1. cubic C (Ia-3, No. 206), (0 0 1) surface, 4.5 Å film with H-terminated surfaces: DFT-r2SCAN slab thickness between the outermost non-H nuclei 2.972 Å, d_min (non-H atoms only) 1.465 Å
2. Li2Si (R-3m), Ge substituting for Si, 1 in 8: DFT-PBE (remark: doubtful: it includes the strain energy of another functional's geometry) ΔE_sub -0.31 eV
3. rhombohedral Pb5 S2 Se2 Te1 (R-3m, No. 166), (11-20) surface, 6.5 Å slab: MACE-MPA-0 (machine-learned potential) γ_surf 0.40 J/m^2
4. orthorhombic Hf1 Si2 Zr1 (Pmc21, No. 26), (0 1 0) surface, 15.7 Å slab: DFT-PBE (remark: doubtful: it includes the strain energy of another functional's geometry) γ_surf 2.27 J/m^2
5. HfTi3C2N2 (Pm), Nb substituting for Ti (site 3 of 3), 1 in 12: DFT-r2SCAN density of states within about 0.4 eV of the Fermi energy 0.308 states/eV per atom
6. β-Zr2N2S, neutral V_S, 40-atom supercell, elemental reference states: DFT-PBEsol formation energy 3.71 eV
7. tetragonal N3 Nb1 Ti2 (I4/mmm, No. 139), (0 0 1) surface, 19.2 Å slab: DFT-r2SCAN (remark: doubtful: it includes the strain energy of another functional's geometry) γ_surf 1.49 J/m^2
8. CoNiAl2 (P21), (100) surface, 4.6 Å film: PET-OMat-S (machine-learned potential) γ_surf 1.78 J/m^2
9. monoclinic Lu1 O7 Sc1 Si2 (C2, No. 5): DFT-PBEsol average volume per atom 12.0 Å^3/atom
10. orthorhombic Hf1 Pt1 Si2 (Pmn21, No. 31): DFT (LDA) density of states within about 0.2 eV of the Fermi energy 0.303 states/eV per atom
11. NbC (I4/mmm), neutral N interstitial, under +1.6% of biaxial strain in the (001) plane, 32-atom cell, C-rich: DFT-PBEsol formation energy 2.94 eV
12. MnP-type NiSi (Pnma): DFT (LDA) density of states within about 0.2 eV of the Fermi energy 0.232 states/eV per atom